Simulation summary

With r²SCAN, we obtain for an O vacancy with added NH near the interface of amorphous HfO2 on amorphous In2O3 (1.0 Å into the amorphous HfO2 from interface 1) (remark: one site in one model; one charge is only metastable; the passivant doesn't stay bonded at the defect; the defect moves or rebonds away from this site; a nearby site is lower; a lower state of another sort isn't counted; includes a wider rearrangement of the stack; its depth differs with its charge; the same calculation in HSE06 missed its lab check) a (+5/+4) charge transition level above the VBM of amorphous In₂O₃ of 1.13 eV.